Within HSE06, Sb substituting for Zn in Ba2ZnO3 (space group C2/c) (1 in 4) is found to have a computed widest gap near the Fermi level of 2.399 eV.
The (100) surface of BaAgGaGe2 (space group I-4m2) (4.6 Å film) was studied in PBEsol, where its work function equals 3.4 eV.
Within HISS, a neutral copper vacancy (VCu) in Sc4PdCu2Ga (space group R-3m, No. 166) (32-atom host supercell) is found to have a density of states within about 0.4 eV of the Fermi level of 0.504 states/eV per atom.
Within HISS, a niobium-for-titanium substitution (NbTi) in Ti2OF5 (space group Imm2, No. 44) (1 in every 8 substituted) is found to have a net spin moment of the cell of 5 μB.
YAgOSe (space group R-3m, No. 166) was studied in LDA, where its hole mass (harmonic mean over directions) equals 0.866 m_e.
A selenium-for-sulfur substitution (SeS) (site 2 of 5) in In2SnS5 (space group P1, No. 1) (1 in every 20 substituted) was studied in PBEsol, where its substitution energy equals 0.1 eV.
Within HSEsol, LaIr2Zn2B (space group P4/mmm, No. 123) is found to have a density of states within about 0.4 eV of the Fermi level of 0.223 states/eV per atom.
Within r²SCAN, a nitrogen-for-oxygen substitution (NO) (site 1 of 2) in Sc2CoSnO6 (space group R3, No. 146) (1 in every 24 substituted) is found to have a lattice constant a of 5.301 Å, a lattice constant c of 14.23 Å, a mean distance from the doped site to its 4 nearest neighbours of 2.085 Å and a change in volume per atom of -0.029 %.
C3Sn3Si2 (space group Cm) was studied in r²SCAN, where its mean distance from C to its 4 nearest neighbours equals 2.164 Å.
Within HSE06, LiInSi2O6 (space group C2/c) is found to have a computed smallest direct gap of 5.818 eV.
Ti4AlSb (space group C2/m, No. 12) was studied in PBEsol (remark: without LO-TO splitting), where its top optical phonon equals 306 cm⁻¹.
Mg3ZnN (space group Pm-3m) was studied in HSE12s, where its density of states within about 0.4 eV of the Fermi level equals 0.264 states/eV per atom, its shear modulus (Hill average) equals 51.86 GPa, its Young's modulus (Hill average) equals 126.8 GPa, its elastic constant C11 equals 128.6 GPa, its elastic constant C12 equals 49.89 GPa and its elastic constant C44 equals 62.40 GPa.
Within HSE06, Co substituting for Si (site 2 of 2) in α-SrSiO3 (space group C2/c) (1 in 6) (remark: doubtful) is found to have a substitution energy of 6.8 eV.
Within PBEsol, MgSO4(110) surface (space group I41/amd, No. 141) (7.0 Å thick film) is found to have an electron affinity of 2.8 eV.
A copper-for-cobalt substitution (CuCo) in CoIn5 (space group I4/mcm, No. 140) (1 in every 4 substituted) was studied in r²SCAN (remark: doubtful), where its substitution energy equals -0.3 eV.
Within MS1, MgY2Cu2 (space group P4/mbm, No. 127) is found to have a density of states within about 0.4 eV of the Fermi level of 0.855 states/eV per atom.
Within mBEEF, TiPt2Zn2 (space group C2/m, No. 12) is found to have a computed band gap of 0.0 eV.
A neutral oxygen vacancy (VO) (5-fold site) in Ca2PtO4 (space group Cmmm, No. 65) (28-atom host supercell) was studied in GW (G0W0 from r2SCAN), where its computed widest gap near the Fermi level equals 3.209 eV and its computed gap between filled and empty levels equals 3.209 eV.
A neutral phosphorus-on-niobium antisite (PNb) in NbRhP (space group Pnma, No. 62) (24-atom cell, chemical potentials of the pure elements) was studied in r²SCAN, where its defect formation energy equals 2.3 eV.
Si5Ge3SnC (space group Cm, No. 8) was studied in r²SCAN, where its density of states within about 0.4 eV of the Fermi level equals 0.061 states/eV per atom and its energy of mixing from Si5Ge3Sn2 and Si5Ge3C2 in the Cm structure equals 93.71 meV/atom.
Ca substituting for Ba in Ba2SrTi3O9 (space group Cm) (1 in 4) was studied in HSE06, where its computed widest gap near the Fermi level equals 3.450 eV and its computed gap between filled and empty levels equals 3.450 eV.
Within HSEsol, RuRhPtAl3(010) surface (space group Amm2, No. 38) (8.3 Å thick film) is found to have a work function of 4.9 eV.
Within r²SCAN, In substituting for Al in CrAlF6 (space group P-31c) (1 in 6) is found to have a substitution energy of 4.5 eV.
Within MACE-MPA-0 (machine-learned potential), BaSr3O3 (space group R3m) is found to have a bulk modulus of 28 GPa.